Simulation summary

In3Sb [Pmmm] was studied in r²SCAN+rVV10, where its imaginary part of the interband dielectric function at 3 eV equals 9.1 and its imaginary part of the interband dielectric function at 5 eV equals 1.9. Within r²SCAN, ScZr [Pnma] is found to have an imaginary part of the interband dielectric function at 3 eV of 14 and an imaginary part of the interband dielectric function at 5 eV of 6.8. Sn5Ni5NbZr4 [R3m] was studied in r²SCAN, where its imaginary part of the interband dielectric function at 0.5 eV equals 8.1, its imaginary part of the interband dielectric function at 0.75 eV equals 3.3, its imaginary part of the interband dielectric function at 1 eV equals 0.66, its imaginary part of the interband dielectric function at 1.25 eV equals 1.3, its imaginary part of the interband dielectric function at 1.5 eV equals 7.5 and its imaginary part of the interband dielectric function at 2 eV equals 23. Within r²SCAN, Sn4Ni [Ccce] is found to have an imaginary part of the interband dielectric function at 0.5 eV of 80, an imaginary part of the interband dielectric function at 0.75 eV of 71, an imaginary part of the interband dielectric function at 1 eV of 59, an imaginary part of the interband dielectric function at 1.25 eV of 52, an imaginary part of the interband dielectric function at 1.5 eV of 54 and an imaginary part of the interband dielectric function at 2 eV of 36.